First-principles data

[RPBE] interstitial H at the Σ9 (221)[1-10] symmetric tilt grain boundary in fluorite CoSi2, 1 solute atom per 1.27 nm² (remark: not checked against measurements): ground-state-site segregation energy from an interstitial site in bulk CoSi2 (negative if energetically favourable) = -0.63 eV